Computed values

Crystal  Functional  Remark  Energy per atom referenced to the P21/c structure [meV atom⁻¹]
anatase (TiO₂)  DFT (PBE)  doubtful: it includes the strain energy of another functional's geometry  -65.34